First-principles data

| formula | case | method | remark | Ea from the adsorbed reactant [eV] |
|---|---|---|---|---|
| Mo(C₆H₆)₂* fragmentation step giving Mo(C₆H₆)* + C₆H₆* on an Mo(321) slab | - | rev-vdW-DF2 | this method missed its lab check; an adsorbate's ring lies on the surface, and has nearly left its metal; close to its periodic image, so may depend on the cell's size; the barrier may be too low, as DFT didn't follow the whole path; DFT didn't follow the whole path; an earlier saddle may be higher | 0.12 |
| the reaction Rh(EtCp)(chd)* → Rh(cyclo[CH2CHCHCHCHCH])(EtCp)* + H* on Rh(211) | chd: 1,3-cyclohexadiene | optB88-vdW//rev-vdW-DF2 | the same calculation in rev-vdW-DF2 missed its lab check; an adsorbate's ring lies on the surface, and has nearly left its metal; further bonds break past the saddle | 0.63 |
| Ru(acac)3* → Ru(acac)2* + acac* on B-precovered Ru(101̄5) (10.6 B/nm²) | 1.69 nm² cell, acac: acetylacetonate | optB88-vdW//rev-vdW-DF2 | the same calculation in rev-vdW-DF2 missed its lab check on clean surfaces' barriers; the surface itself rearranges; the program warned about an electronic state; the search may have missed a lower arrangement of the layer; DFT didn't follow the whole path | 0.68 |
| CCHCHCO(ads) → CCHCHC(ads) + O(ads) on the Ir(100) surface | - | rev-vdW-DF2 | this method missed its lab check | 1.10 |